## diamond cubic Si in Fd-3m, Te on Si's site next to interstitial N, charge +1, atom: Te with 4 Si at 2.56 to 2.99 Å, part of the defect
r2SCAN ΔSCF results
remark: such values missed their lab check, which had only other elements; one k-point can split like atoms by about 0.3 eV
core-level Te 3d binding-energy shift (relative to Te on Si's site at charge +2): -0.93 eV
initial-state part of the Te 3d shift (relative to Te on Si's site at charge +2): -1.00 eV
final-state (screening) part of the Te 3d shift (relative to Te on Si's site at charge +2): 0.07 eV